Crystal	Symmetry	System	Theory	Remark	Result
polar orthorhombic (Pca21) ZrO₂ with V on 6.25% of the cation sites and N on 3.12% of the anion sites	-	stress-free cell, one SQS of composition Zr₃₀V₂O₆₂N₂, uniform +P to -P reversal, polar ↔ spacer layers	r2SCAN+rVV10	this method missed its lab check; real films switch at far lower fields	E_c (intrinsic, max. path slope, forward) 8.0 MV/cm; E_c,int from the path's maximum slope, backward direction 3.8 MV/cm
entrance-channel complex of the gas-phase RuCl₄ + CH₃ → RuCl₃ + CH₃Cl abstraction	-	spin-1/2 state	ωB97X-D3(BJ)	-	Ru–C bond length (additional bond between the reactants) 2.01 Å; Ru-C MBO (additional reactant–reactant bond) 1.03; q_Hirshfeld (first reactant fragment) -0.07 e; fragment spin population of reactant 1 1.03
cerium-doped In₂O₃ (Ia-3) containing 9.5×10²⁰ cm⁻³ of substitutional Ce_In (3.12% of that sublattice)	-	periodic supercell, dopant charge state q = 0, site next to 6 O, undoped r2SCAN cell parameters, site point group 2, SOC not included	TASK on r2SCAN geometries	not checked against measurements; another form is close in energy, and other methods may prefer it; dopant states pin the Fermi level, so the carrier count is an estimate	band velocity relative to the undoped band's (corrected for the array's band folding, conduction band, at the level that 0.5 electrons per dopant would reach) 0.96; spectral weight kept by the unfolded band (conduction band, at the level that 0.5 electrons per dopant would reach) 89 %; share of the band on Ce (conduction band, at the level that 0.5 electrons per dopant would reach) 4.4 %; share of the band on the replaced atom before doping (conduction band, at the level that 0.5 electrons per dopant would reach) 1.8 %
AlCl adsorbed on the mixed aluminum/cobalt-terminated (110) face of CoAl already covered with 5.5 phosphorus atoms per square nanometer	-	simulation cell of 0.91 nm² in the surface plane	rev-vdW-DF2	this method missed its lab check on clean surfaces	chemisorption or physisorption energy (negative if bound) -2.84 eV; adsorption energy relative to that on the clean surface (positive = destabilized) 0.16 eV
wurtzite GaN	P6₃mc, hexagonal	interstitial gold atom, charge 0, spin 1/2, about C1 symmetry, nucleus: Ga with 4 N at 1.93 to 1.95 Å, 4.92 Å from the atom with the most spin	HSE06	-	C_Q(⁶⁹Ga) 2.77 MHz; asymmetry parameter of the electric-field-gradient (EFG) tensor 0.86; net spin within the atom's Voronoi cell 0.010 electrons; s-orbital spin population in the atom's PAW sphere 0.005 electrons; spin-up minus spin-down p occupation in the atom's PAW sphere 0.006 electrons; d-orbital spin population in the atom's PAW sphere 0.001 electrons
zinc-blende GaP	F-43m	Si on Ga's site next to a vacancy of Ga, charge -1, spin 1/2, about C1 symmetry, nucleus: P with 3 Ga at 2.35 Å, with the most spin	PBEsol on HSE06 geometries	-	net spin within the atom's Voronoi cell 0.442 electrons
regular Si atom (as a self-trapping site) near the interface of HfO2/SiO2 on Si(001) (model 2)	-	amorphous HfO₂ side of the first SiO₂/HfO₂ boundary, interface 2, depth 0.5 Å, site coordinated to 4 O	HSE06	one site in one model; shallow levels aren't counted	defect charge stable across the Si bandgap 0.00 e
clean Co(0001) single-crystal surface	-	ordered monolayer of the phosphonic acid C11H26NO3P (R-PO(OH)2 → RPO3H* + ½ H2, R = 11-aminoundecyl), 3.81 molecules/nm², 1 per cell	BEEF-vdW on rev-vdW-DF2 geometries	not checked against measurements	ΔE_rxn per molecule (vs uncoated surface + gas, negative if favourable) -1.63 eV; work function of the surface without the monolayer 5.14 eV
HfO2	Pca21	Si on Hf's site next to a vacancy of O, charge +1, at a 4-fold site of O, C1 symmetry, atom: the defect's Si, with 6 O as neighbours	r2SCAN	-	on-site force constant along the stiffest axis (all other atoms fixed) 27.3 eV/Å²; on-site force constant along the intermediate principal axis (all other atoms fixed) 20.4 eV/Å²; on-site force constant along the softest direction (all other atoms fixed) 16.8 eV/Å²
Ga vacancy near the Al₂O₃/As-terminated In₀.₅Ga₀.₅As(001) interface	-	interface 1 (Al₂O₃ on the upper As-terminated (001) face of In₀.₅Ga₀.₅As), 5.4 Å into In₀.₅Ga₀.₅As, bonded to 4 As	r2SCAN	one site in one model; not converged with the cell's size; the same calculation in HSE06 missed its lab check	effective correlation energy U_eff at charge state -2 0.08 eV
amorphous indium gallium zinc oxide with an atomic ratio of In:Ga:Zn = 5:1:3	-	O atom (bonded to 3 In and 1 Zn at 2.07 to 2.26 Å), defect-free quenched configuration #6	HSE06 on r2SCAN geometries	such values missed their lab check; a learned potential made the glass	nuclear quadrupole coupling constant C_Q of ¹⁷O 2.50 MHz
gallium zinc oxide (amorphous, 5 Ga per 1 Zn)	-	O atom (bonded to 2 Ga and 1 Zn; 3.68 Å from the defect) at interstitial H (charge -1; as a hydroxyl; nearest metals Ga at 2.3 Å, Ga at 2.4 Å, Ga at 2.6 Å, Zn at 2.7 Å and Ga at 3.1 Å)	HSE06 on r2SCAN geometries	such values missed their lab check; a learned potential made the glass; metals trap two of the electrons	nuclear quadrupole coupling constant C_Q of ¹⁷O -3.07 MHz
CH₃CH₂OH* dissociation to CH₃CHOH* + H* on CH₂CHCH₂/Ir(111) with 2.9 CH₂CHCH₂ species/nm²	-	simulation cell of 1.03 nm² in the surface plane	RPBE//rev-vdW-DF2	not checked against measurements	energy of reaction with all species adsorbed separately 0.58 eV
YAG (Y₃Al₅O₁₂)	-	lead replacing yttrium	r2SCAN	-	N_unpaired (q = +1) 0.0; N_unpaired (q = 0) 1; N_unpaired (q = -1) 0.0
uncovered (111) face of copper	-	band of the symmetric Mo-O stretch of O bonded to Cu and Mo (one mode per cell) at the reacting site after the step MoO2Cl2 → MoO2Cl* + Cl*, lateral cell size 0.9 nm²	PBEsol	the product may have lower forms	average interatomic distance in the bonds that stretch 1.735 Å
aqueous conversion of [Hf(C9H6NO)(OH)3(H2O)] (distorted octahedral, singlet, ligand bound by 1 phenolic O and 1 ring N) to [Hf(C9H7NO)(OH)4(H2O)] (octahedral, singlet, ligand bound by 1 phenolic O, protonated at ring N)	-	balanced by liquid water; ligand, in any protonation state: 8-hydroxyquinolinate	LC-ωPBE-D3(BJ)/SMD//B3LYP-D4 with no outer waters	not checked against measurements	ΔG°(25 °C) 28.0 kJ/mol
2×1-reconstructed (100) face of silicon with one hydrogen atom chemisorbed on every dimer atom	-	band of the antisymmetric C-H stretch of CH3 bonded to O (mixed with the symmetric C-H stretch of CH3 bonded to C; 2 modes per cell) at the reacting site after the step Si-H* + Hf(MeCp)2Me(OMe) → Si-Hf(MeCp)2(OMe)* + CH4, lateral cell size 1.2 nm²	r2SCAN+rVV10	the product may have lower forms	average interatomic distance in the bonds that stretch 1.097 Å; bond-projected interatomic force constant in Cartesian coordinates 28.3 eV/Å²
the reaction Mo((CH3)3CN)2(N(CH3)2)2* → Mo((CH3)3CN)2(N(CH3)2)* + N(CH3)2* on Mo(321) precovered with 5.4 Al per nm²	-	1.67 nm² cell	r2SCAN+rVV10//rev-vdW-DF2	the same calculation in rev-vdW-DF2 missed its lab check on clean surfaces' barriers	E_a from the adsorbed reactant 0.12 eV; E_a,app (from the gas-phase reactant) -3.30 eV; ΔE_TS relative to the clean surface (gas-phase reference for both) 1.89 eV
gas-phase reaction of Sb(N(CH₃)₂)3 with NH₂ to form Sb(CH₃NCH₂)(N(CH₃)₂)2 and NH₃	-	-	ωB97X-D3(BJ)	-	length of the reacting C–H bond in the first reactant 1.11 Å; Mayer bond order in reactant 1 of the C–H bond involved in the reaction 0.95; Hirshfeld charge of Sb in the first reactant 0.45 e; Hirshfeld charge q(C) at the first reactant's reaction site -0.08 e
amorphous Ta2O5 with 4.7 OH per nm²	-	O atom (in C2H3O2; bonded to C, and to Ta of the surface) of reacted acetic acid (split into C2H3O2 (on Ta) and H (on O)), coverage 0.79 per nm²	r2SCAN ΔSCF on r2SCAN+rVV10 geometries	its lab check passed, but had no case like this; one small patch, and a learned potential made the glass; the surface is metastable, as it has a lower form; other products may be lower	O 1s binding energy (referenced to the vacuum level of the adsorbate-free surface, calibrated to one measured line) 536.41 eV; E_B(O 1s) − E_B(substrate O 1s) 1.18 eV; initial-state O 1s chemical shift referenced to the substrate signal 0.18 eV; O 1s XPS shift due to final-state effects, measured from the substrate's own peak 1.00 eV
vapor-phase SiF₂ insertion into a bond of Pt(CH₃)₂(CO)₂ producing Pt(SiF₂CH₃)(CH₃)(CO)₂	-	-	PBE0-D3(BJ)//ωB97X-D3(BJ)	the same calculation in ωB97M-V missed its lab check on transition metals' reaction enthalpies	ΔH_rxn at 298 K -249.2 kJ/mol
clean (110) surface of GaAs	-	reaction PH3(g) → PH2* + H* (dissociative adsorption; PH2 goes to the In atom and H to the As atom) at two bonded surface atoms (bare In and bare As), 1.35 nm² slab cell	HSE06-D3(BJ)//r2SCAN+rVV10	r2SCAN+rVV10 missed its lab check on barriers; the adsorbed state is at another site	energy barrier measured from the adsorbed state 1.60 eV
monoclinic Ga₂O₃	-	pair made of zinc replacing gallium and carbon replacing oxygen, defect charge 0, electron spin 1/2, Ga site with 4 Ga–O bonds averaging 1.84 Å and O site with 3 O–Ga bonds averaging 1.87 Å, symmetry approx. C1	HSE06	-	sum of C atomic spin populations 0.65 electrons; sum of Ga atomic spin populations 0.04 electrons; sum of O atomic spin populations 0.20 electrons; sum of Zn atomic spin populations 0.10 electrons
zinc-blende ZnS(110), with one H2S for each top Zn, a third of them split into SH and H	-	band of the S-H stretch of hydrogen-bonded SH2 bonded to Zn (the higher in wavenumber of 2 such; one mode per cell) at the reacting site after the step S-H* + MoO2Cl2 → S-MoO2Cl* + HCl, 1.2 nm² cell	r2SCAN+rVV10	the product may have lower forms	harm. freq. 2546 1/cm; harmonic frequency with H replaced by D 1828 1/cm
oxygen vacancy (V_O) close to the interface of indium-terminated InP(001) with Al₂O₃	-	0.7 Å into the amorphous Al2O3 from interface 2, the lower cation-terminated (001) face of InP against Al2O3, at a site bonded to 2 Al + 1 In	HSE06	one site in one model; a lower structure may be missing; this method missed its lab check	effective correlation energy U_eff at charge state +1 -0.39 eV
antiferrodistortive SrTiO₃	-	molybdenum replacing titanium, charge 0, spin 1, about C4h symmetry, nucleus: Ti with 6 O at 1.93 to 2.00 Å, 3.93 Å from the atom with the most spin, mean of 4 alike	PBEsol on HSE06 geometries	hardly checked against measurements for such a metal; much of the isotropic part may be the PAW potential's error; some of the distortion may be the host's own; the orbital term is left out, and may be large	isotropic part of the ⁴⁷Ti hyperfine tensor 1.43 MHz
wurtzite AlN	P63mc	C on N's site next to a vacancy of Al, net spin 0 μB at charge +2 and 1 μB at charge +1	HSE06	it has rearranged away from the named sites; the same atoms are lower as another defect; one charge is never the lowest (negative U); an unsure charge correction; such values missed their lab check	lattice relaxation energy in charge state +2, starting from the relaxed structure of charge state +1 1.18 eV; Huang–Rhys factor for lattice relaxation after the charge-state change +1 → +2, evaluated in charge state +2 15; ħΩ (charge +2, +2/+1 configuration coordinate) 72 meV; lattice relaxation energy in charge state +1, starting from the relaxed structure of charge state +2 1.12 eV; Huang–Rhys factor for lattice relaxation after the charge-state change +2 → +1, evaluated in charge state +1 15; ħΩ (charge +1, +2/+1 configuration coordinate) 68 meV
amorphous indium gallium zinc oxide with an atomic ratio of In:Ga:Zn = 1:3:6	-	Zn atom (bonded to 4 O; 2.65 Å from the defect) at interstitial H (charge +1; as a hydroxyl; nearest metals Zn at 2.3 Å, Zn at 2.4 Å, Ga at 2.5 Å, Zn at 2.6 Å and Ga at 2.7 Å)	r2SCAN	such values missed their lab check; a learned potential made the glass	⁶⁷Zn C_Q 28.3 MHz; EFG tensor asymmetry 0.28
gaseous ICl	-	name: iodine monochloride	G0W0@ωB97X-D3(BJ)//ωB97X-D3(BJ)	not checked against measurements	binding energy of the occupied level numbered 4 from the HOMO, degenerate sets counted once 21.7 eV; binding energy of the occupied level numbered 5 from the HOMO, degenerate sets counted once 26.3 eV
m-ZrO₂	-	pair made of yttrium replacing zirconium and niobium replacing zirconium, charge -1, spin 1/2, about C1 symmetry, nucleus: O with 3 Zr at 2.12 to 2.29 Å and 1 Nb at 2.20 Å, 2.2 Å from the atom with the most spin	HSE06	the sign means little, as η is near 1	quadrupolar coupling constant χ of oxygen-17 -1.12 MHz; asymmetry parameter of the electric-field-gradient (EFG) tensor 0.92
nitrogen on the oxygen site with added hydrogen near the interface of a-Al₂O₃ on a-InGa₃Zn₂O₈	-	2.5 Å into the a-InGa₃Zn₂O₈ from interface 1	HISS	one site in one model; a metastable level in HSE06; the glass itself may hold the carrier; the passivant doesn't stay bonded at the defect; includes a wider rearrangement of the stack; an unsure charge correction; the same calculation in HSE06 missed its lab check	thermodynamic transition level ε(+4/+3) relative to the valence band maximum of amorphous InGa₃Zn₂O₈ 3.07 eV; thermodynamic transition level ε(+3/+2) relative to the valence band maximum of amorphous InGa₃Zn₂O₈ 3.18 eV; thermodynamic transition level ε(+2/+1) relative to the valence band maximum of amorphous InGa₃Zn₂O₈ 3.00 eV
zinc-blende SiGe	-	pair made of antimony replacing silicon and phosphorus replacing germanium, an ordered alloy, charge +1, spin 1/2, about C3v symmetry, nucleus: Sb with 3 Ge at 2.61 Å and 1 P at 2.76 Å, part of the defect, 2.76 Å from the atom with the most spin	PBEsol on HSE06 geometries	-	electric quadrupole coupling eQV_zz/h of the antimony-121 nucleus -161 MHz; net spin within the atom's Voronoi cell 0.177 electrons